Simulation summary

CrFeCoGa (F-43m), (110) surface, 6.0 Å film
functional: PBEsol+DMFT
largest local d moment surviving at long times in the paramagnet: 2.290 μ_B
maximum equal-time d-shell moment: 2.967 μ_B

Ir5Ta4Hf (P4/mmm, No. 123)
functional: r2SCAN+SOC
calculated E_gap: 0.00 eV

ordered Al0.625In0.125Ga0.25Te0.5Se0.5 (Pm, No. 6)
functional: PET-MAD-S 1.6+D3(BJ) (machine-learned potential)
cell volume per atom: 28.2 Å3/atom

Sn3Mn2O8 (C2/m, No. 12), (100) face, 10.0 Å thick film
functional: WC
conduction band minimum below the vacuum level: 4.06 eV

AuCuAg4N2Te8 (P-4, No. 81)
functional: PBEsol
formation energy per atom: 0.34 eV per atom

Mg2Ga (P63/mmc), (10-10) surface, 10.8 Å film
functional: r²SCAN
mean NN distance: 2.851 Å
slab thickness between the outermost nuclei: 8.978 Å
minimum nearest-neighbour distance: 2.795 Å

AuAg3S2 (Ibam, No. 72), (010) face, 6.3 Å thick film
functional: PBEsol
conduction band minimum below the vacuum level: 3.47 eV

Cu2NiCoMoNb3 (Pmm2, No. 25)
functional: r²SCAN
DOS near EF (about ±0.4 eV): 0.805 states/eV per atom
spin polarisation of the electronic states near the Fermi level: 2.82 %
largest single-site spin moment (m_max): 1.448 μ_B
ΔH_mix relative to Nb3MoCo2Cu2 (P4mm) and Nb3MoNi2Cu2 (P4mm): -23.04 meV/atom